Simulation summary

DFT-HSE06 gives a defect pair of a nitrogen-for-oxygen substitution and a hafnium-for-zirconium substitution in monoclinic zirconium oxide (P2_1/c, monoclinic) (charge +2, spin 1/2, on the O site with 3 Zr at a mean 2.09 Å, about C1 symmetry, nucleus: Zr with 7 O at 2.03 to 2.29 Å, 3.12 Å from the atom with the most spin) (remark: the isotropic part is numerically unsure by about 3 MHz; the isotropic part lacks core polarization) a principal ⁹¹Zr hyperfine value (smallest in size) of -14.6 MHz, a principal ⁹¹Zr hyperfine value (middle in size) of -15.0 MHz and a principal ⁹¹Zr hyperfine value (largest in size) of -23.6 MHz.
DFT-HSE06 gives Sc on Hf's site next to Ta on Hf's site in HfZrO4 (Pc) (polar orthorhombic phase, Hf and Zr in alternate (001) planes, charge +1, spin 1/2, about C1 symmetry, nucleus: Zr with 7 O at 2.02 to 2.27 Å, 2.27 Å from the atom with the most spin) (remark: the isotropic part is numerically unsure by about 3 MHz; the isotropic part lacks core polarization) a principal ⁹¹Zr hyperfine value (smallest in size) of 7.03 MHz, a principal ⁹¹Zr hyperfine value (middle in size) of 7.67 MHz and a principal ⁹¹Zr hyperfine value (largest in size) of 8.40 MHz.